| Formula | Space group | System | Theory | Result |
|---|---|---|---|---|
| Hg3Zn2Te5 | Imm2, No. 44 | (010)-oriented surface, film 11.2 angstroms in thickness | r2SCAN meta-GGA | VBM depth below vacuum 5.2 eV |
| Ba2Bi2O7 | Imma | Sr substituting for Ba (site 2 of 2), 1 in 8 | r2SCAN meta-GGA | cell parameter a 7.995 Å; b-axis lattice constant 10.99 Å; unit-cell parameter c 8.151 Å; mean dopant–neighbour distance over the 8 closest atoms 2.751 Å; ΔV_atom/V_atom -0.914 % |
| V12Al3Ge | Pmmm, No. 47 | v(V)× (site 3 of 5), cell size N_atoms = 32 | r2SCAN+SOC | density of states within about 0.4 eV of the Fermi energy 1.232 states/eV per atom |
| Au5Sn | R32 | Fe substituting for Au (next to 9 Au and 3 Sn), 1 in 20 | DFT (PBEsol) | substitution energy 0.9 eV |
| Ti2CuAl2 | Fmm2, No. 42 | - | SOGGA11 | density of states within about 0.4 eV of the Fermi energy 0.706 states/eV per atom |
| Pb2SnS2Se | Pm, No. 6 | O(i)×, cell size N_atoms = 24 | r2SCAN meta-GGA | maximum host-atom displacement 0.650 Å |
| face-centered cubic palladium | - | Ta(Pd), x_Ta = 1.85% | HSE06 hybrid DFT | density of states within about 0.4 eV of the Fermi energy 1.220 states/eV per atom |
| Co2Ni7 | - | (11-20) film, thickness ≈ 8 Å, indexed as {211} in the underlying cubic cell, Al substituted for the outermost Ni | HSE06 hybrid DFT | net magnetization 0.9 Bohr magnetons per atom |